A-lanthanum oxide, N–Sr defect pair (NO–SrLa) | hybrid DFT (HSE06) (remark: the host may rearrange around N_O–Sr_La(+1); the host may rearrange around N_O(+2)) | complex binding energy for (N(O)-Sr(La))^+ from N(O)^2+ + Sr(La)^- (positive means attraction) 0.46 eV